HfTa2MoRe4 [I4/mmm] was studied in DFT (r2SCAN), where its average energy of a set of vacancies equals 2.59 eV.
O8S2Si [#14] was studied in a search for surface states (r2SCAN), where its theoretical energy range of the band gap covered by surface states equals 0.72 eV, its theoretical extent of occupied surface states into the band gap equals 0.72 eV and its theoretical intrusion of empty surface bands into the bulk gap equals 0.00 eV.
a (11-24)-oriented B82-AlZr2 surface was studied in DFT (r2SCAN), where its work function Φ equals 3.74 eV.
AlLa2Rh3 [#166] was studied in DFT (r2SCAN), where its surface energy of the most stable facet and termination equals 0.92 J/m2, its work function Φ for the most stable facet and termination equals 1.85 eV and its proportion of rhodium on the lowest-energy crystal face as viewed from above equals 40 %.
Within RPBE, a (110)-oriented full-Heusler Pd2SnY surface is found to have an adsorption energy of intact CO2 (RPBE) of -1.28 eV.
Within DFT (r2SCAN), B8Li3Ta3 [#166] is found to have an enthalpy of formation of -0.55 eV/atom.
AlBeGdO4 [#62] was studied in DFT (r2SCAN), where its volume equals 10.7 A^3/atom.
The (10-10) surface of ThTc3B2 [P6/mmm] was studied in DFT (r2SCAN), where its surface formation energy equals 2.18 J/m2.
Within hybrid DFT (HSE06), Cs5PtRbTe2 [#62] is found to have a theoretical band gap of 2.72 eV.
Within DFT (r2SCAN), Zr9Ta3Pd32Al14 [R3m] is found to have a volume of 15.9 A^3/atom.
Within DFT (r2SCAN), GdH2LiO [#62] is found to have a mass per unit volume of 5.89 g/cm3, an energy relative to competing phases of 89 meV per atom and a cohesive energy of 4.17 eV/atom.
Within r2SCAN+rVV10, ullmannite-type IrSbSe [P213] is found to have a bulk elastic modulus of 148 GPa.
I4Sb2SeSn3 [#160] was studied in DFT (r2SCAN), where its electronic dielectric permittivity εel (r2SCAN meta-GGA) equals 10.15.
O20PtTi9 [#18] was studied in DFT (r2SCAN), where its mass per unit volume equals 5.09 g/cm3, its energy relative to competing phases equals 16 meV per atom and its cohesive energy equals 6.53 eV/atom.
Within DFT (r2SCAN), a (100)-oriented CsCl-type BeRh surface is found to have a surface formation energy of 2.43 J/m2.
Within DFT (r2SCAN), the (112) surface of Sc3Ag2Zn2 [Immm] is found to have a surface formation energy of 1.20 J/m2.